First-principles data

tetragonal BaSrZn (P4/mmm, #123) by r²SCAN → modulus of rigidity 11.3 GPa, Young modulus 27.8 GPa, ν 0.23, calculated density 3.95 g/cm3, inverse volume compressibility 16.8 GPa, universal elastic anisotropy index 0.09
cubic TaW (Pm-3m, #221) by r²SCAN → modulus of rigidity 71.9 GPa, Young modulus 197 GPa, ν 0.37, calculated density 18 g/cm3, inverse volume compressibility 258 GPa, universal elastic anisotropy index 0.09
orthorhombic Al8MnRh2 (Immm, #71) by r²SCAN → modulus of rigidity 70.4 GPa, Young modulus 179 GPa, ν 0.27, calculated density 4.88 g/cm3, inverse volume compressibility 130 GPa, universal elastic anisotropy index 1.3
Fe(C3H6O)2(SCN)2 (P-1) by r2SCAN+rVV10 → modulus of rigidity 5.9 GPa, Young modulus 15.5 GPa, ν 0.32, calculated density 1.61 g/cm3, inverse volume compressibility 13.5 GPa, universal elastic anisotropy index 3.1
tetragonal C2La2W (P42/mnm, #136) by r²SCAN → modulus of rigidity 63.2 GPa, Young modulus 162 GPa, ν 0.28, calculated density 8.87 g/cm3, inverse volume compressibility 121 GPa, universal elastic anisotropy index 0.24
tetragonal As2HfSc2 (P4/mbm, #127) by r²SCAN → modulus of rigidity 70.0 GPa, Young modulus 172 GPa, ν 0.23, calculated density 7.18 g/cm3, inverse volume compressibility 105 GPa, universal elastic anisotropy index 0.05
monoclinic CoGe2Zr2 (C2/m, #12) by r²SCAN → modulus of rigidity 88.8 GPa, Young modulus 222 GPa, ν 0.25, calculated density 7.60 g/cm3, inverse volume compressibility 147 GPa, universal elastic anisotropy index 0.14
Ba2MgFeO6 (Fm-3m) by r2SCAN+U → modulus of rigidity 69.3 GPa, Young modulus 176 GPa, ν 0.27, calculated density 5.90 g/cm3, inverse volume compressibility 126 GPa, universal elastic anisotropy index 0.22